First-principles data

compound & system & functional & remark & result \\
\hline
bare Ru(0001) surface & reaction MoO2Cl2 → MoO2Cl2* (between the inhibitors) at a full inhibitor layer of bis(dimethylamino)dimethylsilane (bound by SiMe2(NMe2)2 → SiC6H17N2* + ½ H2; 1.9 per nm²), 1.57 nm² cell & r²SCAN+rVV10 & not checked against measurements; the inhibitors move aside, over an unknown barrier; the top may be a constrained point on the way into the layer & apparent barrier (transition state vs. separated reactants) -0.92 eV \\
H-covered Si(001)-2×1 with unrebonded SB steps & reaction SiH3(g) + H* → SiH4(g) (abstraction by a radical) at a surface Si atom at a step's edge, 4.73 nm² cell & HSE06-D3(BJ)//r²SCAN+rVV10 & r2SCAN+rVV10 missed its lab check on barriers; a barrierless path may exist & apparent activation energy (TS relative to the separated reactants) -0.30 eV; reverse barrier from the adsorbed products 0.59 eV \\
amorphous Si$_{42}$C$_{10}$O$_{64}$ cell representing H-free SiOC with 9 at.% C & reaction Si-O + HF → Si-F + H-O of one molecule with one Si-O bond, at one 1.68 Å bond picked for a low product, with the attacked Si bonded to 3 O and 1 C, and the leaving O to 2 Si at an angle of 125° to the bond & PBE0-D3(BJ) on r²SCAN+rVV10 geometries & barely checked against measurements; the glass is a bond-switching model; probably about 0.2 eV too low, to judge by coupled cluster on molecules & relative TS energy ΔE$_{TS}$ (w.r.t. the gas-phase reactant and guest-free glass) 0.12 eV; energy barrier relative to the most stable pre-reaction complex at the bond 0.49 eV \\
amorphous HfO$_2$ with 6.7×10¹⁴ OH/cm² & reaction O-H* + HfCl4 → O-HfCl3* + HCl at a full inhibitor layer of pyrrole (bound by pyrrole + OH* → C4H4N* + H2O; 3.3 per nm²), less one molecule per cell,, 1.19 nm² cell & rev-vdW-DF2//r²SCAN+rVV10 & not checked against measurements; one patch of a glass that a learned potential made & apparent barrier (transition state vs. separated reactants) -0.54 eV; transition-state energy relative to the adsorbed state 1.32 eV; E$_{TS}$(inhibited) − E$_{TS}$(uninhibited), each at its best site 0.78 eV; energy change of reaction from isolated reactants to adsorbed products -0.73 eV; ΔE, separated reactants → separated products -0.52 eV \\
a-SiOₓ (x = 1.75, Si$_{40}$O$_{70}$ model) & reaction Si-Si + HF → Si-F + H-Si of one molecule with one Si-Si bond, at one 2.32 Å bond picked as typical, with the attacked Si bonded to 3 O and 1 Si, and the leaving Si to 3 O and 1 Si at angles of 104°, 114° and 115° to the bond & rev-vdW-DF2 on r²SCAN+rVV10 geometries & barely checked against measurements; the glass is a bond-switching model; other bonds change too; probably about 0.2 eV too low, to judge by coupled cluster on molecules & relative TS energy ΔE$_{TS}$ (w.r.t. the gas-phase reactant and guest-free glass) 1.27 eV; energy barrier relative to the most stable pre-reaction complex at the bond 1.72 eV \\
amorphous SiOCN with 11 at.% H (Si$_{40}$O$_{40}$N$_{18}$C$_{10}$H$_{14}$ model) & reaction Si-C + H2O → Si-OH + H-C of one molecule with one Si-C bond, at one 1.98 Å bond picked for a low transition state, with the attacked Si bonded to 3 O and 1 C, and the leaving C to 2 H and 2 Si at angles of 101°, 102° and 140° to the bond & PBE0-D3(BJ) on r²SCAN+rVV10 geometries & barely checked against measurements; the glass is a bond-switching model; probably about 0.2 eV too low, to judge by coupled cluster on molecules & relative TS energy ΔE$_{TS}$ (w.r.t. the gas-phase reactant and guest-free glass) 0.65 eV; energy barrier relative to the most stable pre-reaction complex at the bond 0.48 eV \\
amorphous Si$_3$N$_4$, surface groups: 4.3 NH$_2$/nm² + 4.3 NH/nm² & reaction N-H* + WF6 → N-WF5* + HF at a full inhibitor layer of acetylacetone (enol) (bound by Hacac + NH2* → C5H7O2* + NH3; 3.4 per nm²), less one molecule per cell,, 1.16 nm² cell & HSE06-D3(BJ)//r²SCAN+rVV10 & not checked against measurements; from a constrained structure, not a true saddle; its edge-sharing tetrahedra may be unusually reactive; one patch of a glass that a learned potential made; the slab has a lower form & apparent barrier (transition state vs. separated reactants) 0.97 eV; transition-state energy relative to the adsorbed state 1.40 eV; E$_{TS}$(inhibited) − E$_{TS}$(uninhibited), each at its best site 1.62 eV \\
clean Si(001)-(2×1) surface with a nearby As atom in the nearest equivalent top site without a bond to the reaction site & reaction AsH3(g) → AsH2* + H* (dissociative adsorption) at the two atoms of one dimer (bare Si and bare Si), 2.36 nm² cell & RPBE//r²SCAN+rVV10 & r2SCAN+rVV10 missed its lab check on barriers; a lower path may exist & apparent activation energy (TS relative to the separated reactants) 0.13 eV; reverse activation barrier E$_a$(rev) 2.07 eV \\